thermal ALD of Mo on Mo(110) from Mo(PhEt)2, then CH3CH2I, then H2, doses: 10 Pa for 2 s then 100 Pa for 10 s then 100 Pa for 10 s, with 5 s purges, PhEt: ethylbenzene
functional: a mean-field microkinetic model on RPBE//rev-vdW-DF2 (worse than guessing on published processes)
remark: this model missed its lab check; the model has no sink for the precursor's carbon, so any that stays limits growth; no growth of Mo, with solid Mo2C favoured; that may be false, as this functional puts deposition too far uphill
net Mo growth per cycle (100 °C): 0.00 atoms/nm²
net Mo growth per cycle (200 °C): 0.00 atoms/nm²
net Mo growth per cycle (300 °C): 0.00 atoms/nm²
net Mo growth per cycle (400 °C): 0.00 atoms/nm²